formula, space group, expt., theory, result
Zn₂HfO(PO₄)₂, I4cm, -, r2SCAN, density 4.67 g/cm³; energy above competing phases 101 meV/atom; cohesive energy 5.43 eV/atom
Ca₅Zn₄Ga, P4/mmm, -, r2SCAN, density 3.62 g/cm³; energy above competing phases 41 meV/atom; cohesive energy 2.19 eV/atom; states at Fermi level 0.57 per eV per atom
RuSbP, Pmn2₁, -, r2SCAN+rVV10, density 7.91 g/cm³; cohesive energy 4.78 eV/atom
LiTaN₂, I4₁/amd, -, r2SCAN+rVV10, density 9.00 g/cm³; energy above competing phases -90 meV/atom; cohesive energy 6.21 eV/atom
KBa₃Bi₄O₁₂, R3̄m, -, r2SCAN, density 7.59 g/cm³; energy above competing phases 5 meV/atom; cohesive energy 4.33 eV/atom; states at Fermi level 0.09 per eV per atom
NaSH, R3m, NaSH (R-3m): density = 1.79 g/cm³ (298 K), r2SCAN+rVV10, density 1.89 g/cm³; energy above competing phases -94 meV/atom; cohesive energy 3.00 eV/atom
BaGa₇, P4/mmm, -, r2SCAN, density 6.16 g/cm³; energy above competing phases -8 meV/atom; cohesive energy 3.07 eV/atom; states at Fermi level 0.21 per eV per atom
CaTi₃S₆, P3̄1m, -, r2SCAN, density 2.96 g/cm³; energy above competing phases 10 meV/atom; cohesive energy 5.13 eV/atom; states at Fermi level 0.39 per eV per atom